Simulation summary

AgS4 (C2/m); r2SCAN+rVV10; reflectance (450 nm) 20 %; reflectance (550 nm) 24 %; reflectance (633 nm) 21 %; reflectance (650 nm) 20 %
PtFe2Sr3O9 (P-3m1, No. 164); r2SCAN+U; site moments (Fe) 3.69 μB; site moments (Pt) 0.43 μB
Ni8GaAs2 (Immm); r2SCAN; mean Bader charge (Ni) 0.00 e; mean Bader charge (Ga) 0.42 e; mean Bader charge (As) -0.21 e
Sc2ZrP (Cmcm); r2SCAN; net moment 0.0 μB per atom
AlScBi2O6 (P2_1/c, No. 14); r2SCAN shifted to the HSE06 gap + spin-orbit coupling; onset of direct absorption at 1 per μm 3.25 eV; computed onset above band gap 0.11 eV; onset of direct absorption at 10 per μm 3.53 eV; direct absorption at 589 nm 0.00 per μm; efficiency of an ideal solar cell 0.5 μm thick by direct absorption 2.4 %
Al10Si2O19 (Pm, No. 6); r2SCAN shifted to the HSE06 gap; refractive index at long wavelengths 1.60; electronic permittivity 2.56; refractive index at 589 nm 1.61; birefringence at long wavelengths 0.014; birefringence at 589 nm 0.014; Abbe number 77
vanadium tetrafluoride (C2/c, No. 15); r2SCAN+U+rVV10; effective density of valence states at 300 K 5e+20 per cm³; distance to the next valence band of its spin 0.36 eV; distance to the valence top of the other spin 2.93 eV
PuMnCl5 (C2/c, No. 15); r2SCAN+U+rVV10; effective density of valence states at 300 K 1.2e+21 per cm³; distance to the next valence band of its spin 0.00 eV; distance to the valence top of the other spin 2.39 eV